DFT (r2SCAN) predicts that cubic B6O13Zn4 (space group I-43m, no. 217) (temperature: 300) has a four-phonon scattering fraction for heat-carrying modes at 300 K from the Boltzmann transport equation with r2SCAN of 4.2 %.
r2SCAN+rVV10 gives orthorhombic AlAs9Ba11 (space group Iba2, no. 45) (temperature: 300) a four-phonon scattering fraction for heat-carrying modes at 300 K from the Boltzmann transport equation with r2SCAN of 12.6 % and a r2SCAN BTE mean free path Λ_50 at 50% thermal conductivity accumulation at 300 K of 24.5 nm.